[PBEsol] AgTl2AlF6 (space group Fm-3m) (remark: without LO-TO splitting): highest zone-center phonon = 555 cm-1